First-principles data

With WC, we obtain for Mn₂AsP (space group Pmc2₁, orthorhombic) (1:1 superlattice) (remark: doubtful: it includes the strain energy of another functional's geometry) a ΔEf of -0.46 eV/atom.

With PET-MAD-S 1.6 (machine-learned potential), we obtain for TaZrGe₂Si₂ (space group P2, monoclinic) (2:2 superlattice) a ΔEf of -0.41 eV/atom.